Calculated properties

PBEsol on r2SCAN geometries gives Ir solute in NiSi2 (Fm-3m, no. 225) (Δμi ≤ 0 and vacancy E_f ≥ 0 as the only bounds on the rich limits, no limits from other compounds) (remark: the same calculation in r2SCAN missed its lab check; this route is in doubt) an equilibrium activation energy Q for diffusion via Ni vacancies in the Ni-rich limit, measured from its lowest-energy site of 7.40 eV and an equilibrium activation energy Q for diffusion via Ni vacancies in the Si-rich limit, measured from its lowest-energy site of 5.39 eV.